{"formula": "tetragonal Y4MnFeZn2C2", "sg": "No. 139", "xc": "DFT-r2SCAN", "remark": "doubtful", "isotropic shear modulus μ (Hill approximation) [GPa]": 55.25, "isotropic Young's modulus in the Voigt–Reuss–Hill (VRH) scheme [GPa]": 141.9, "ω_max(Γ) of the simulation cell [cm⁻¹]": 796.8, "Poisson's ratio (Voigt–Reuss–Hill average)": 0.284, "polycrystalline P-wave velocity [km/s]": 5.733, "transverse sound velocity v_t of the polycrystalline aggregate [km/s]": 3.147}